Calculations on the reaction O-H* + AlMe3 → O-AlMe2* + CH4 (first ligand exchange) on amorphous SiO2 with 4.1 OH per nm² (1.45 nm² cell) with HSE06-D3(BJ)//r2SCAN+rVV10 (remark: one patch of a glass that a learned potential made) yield a calculated thin-slab E_g including surface states prior to reaction of 7.32 eV, a slab HOMO energy vs. vacuum before reaction of -9.09 eV, an E_LUMO − E_vac of the slab before reaction of -1.78 eV, a calculated E_gap (thin slab, incl. surface states, TS) of 5.43 eV, a calculated E_LUMO − E_HOMO of the thin slab after the step (surface states counted, any volatile product removed) of 5.31 eV and a slab HOMO energy vs. vacuum after reaction (any gas-phase product removed) of -7.03 eV.
With HSE06-D3(BJ)//r2SCAN+rVV10, we obtain for the reaction P(SiH3)3(g) + Cl* → P(SiH3)2* + SiH3Cl(g) (exchange with a surface group; the two bonds swap partners) at a surface Si atom on Cl:Si(111) surface (1.15 nm² surface cell) (remark: its k-points omit Γ, so the gap may be too wide) a calculated thin-slab E_g including surface states prior to reaction of 1.62 eV, a slab HOMO energy vs. vacuum before reaction of -6.32 eV, an E_LUMO − E_vac of the slab before reaction of -4.70 eV, a calculated E_gap (thin slab, incl. surface states, TS) of 1.63 eV, a calculated E_LUMO − E_HOMO of the thin slab after the step (surface states counted, any volatile product removed) of 1.59 eV and a slab HOMO energy vs. vacuum after reaction (any gas-phase product removed) of -6.06 eV.
With HSE06-D3(BJ)//r2SCAN+rVV10, we obtain for the etch step (*N)2(*NH)Ge(NH2) + HCl(g) → (*N)2(*NH)GeCl + NH3(g) (HCl replacing NH2; Ge in place of the reacting Si atom) on β-Si3N4(0001) with 6.0 × 10¹⁴ NH2/cm² and 6.0 × 10¹⁴ NH/cm² (1.50 nm² supercell) a calculated E_g of the thin slab before reaction, surface states included of 4.15 eV, a slab HOMO energy vs. vacuum before the reaction step of -4.89 eV, a vacuum-aligned LUMO level of the starting slab of -0.75 eV, a calculated post-step slab gap (thin slab, incl. surface states, free of gaseous products) of 4.37 eV, a slab HOMO energy vs. vacuum after reaction, with any gas-phase product removed of -5.17 eV and a lowest unoccupied energy level of the slab relative to vacuum after the reaction step and removal of any gaseous product of -0.81 eV.